First-principles data

With r2SCAN, we obtain for a neutral Sc-site vacancy (V_Sc) in CuPt3Sc4 [R-3m] (site 6c at 0 0 0.13, Sc-rich) a unrelaxed formation energy of 3.04 eV.

With r2SCAN, we obtain for a neutral Ir vacancy in Mg6Ir2Pd [P-3m1] (Ir-rich) a unrelaxed formation energy of 2.22 eV.

Calculations on a neutral Si vacancy in chalcopyrite CdSiAs2 [I-42d] (Si-rich) with r2SCAN yield a unrelaxed formation energy of 3.90 eV.

Calculations on a neutral Pd-site vacancy (V_Pd) in PdNi3Si4 [P21/m] (Pd-rich) with r2SCAN yield a unrelaxed formation energy of 2.69 eV.